Calculated properties

amorphous InGaZnO4, O atom (bonded to 2 In, 1 Ga and 1 Zn; 3.07 Å from the defect) at interstitial H (charge -1; as H on metal; nearest metals Ga at 1.6 Å, Zn at 1.8 Å, Zn at 2.9 Å, Ga at 3.1 Å and Zn at 3.5 Å)
functional: HSE06 on r²SCAN geometries
remark: such values missed their lab check; a learned potential made the glass; usually not the lowest form at this charge; includes a lasting rearrangement of the glass
C_Q(¹⁷O): -3.26 MHz